Ti2Ta4C3P3 in C2/c, #15; r2SCAN; volume: 13.1 Å³ per atom